DFT results

Task: estimate the r²SCAN result for NaGa$_{2}$Al$_{2}$ (I4/mmm, No. 139).
Answer: line resistivity at 8 nm linewidth and 300 K (square cross-section, r2SCAN) 21.7 μΩ cm

Q: What does r²SCAN give for TaSiTe (P4/nmm, No. 129)?
A: The line resistivity at 8 nm linewidth and 300 K (square cross-section, r2SCAN) is 38.9 μΩ cm.

Q: What does r²SCAN give for RaPdAs (P63/mmc)?
A: The line resistivity at 8 nm linewidth and 300 K (square cross-section, r2SCAN) is 34.9 μΩ cm.

Q: What does r²SCAN give for ZrGeSb (P4/nmm, No. 129)?
A: The line resistivity at 8 nm linewidth and 300 K (square cross-section, r2SCAN) is 37.3 μΩ cm.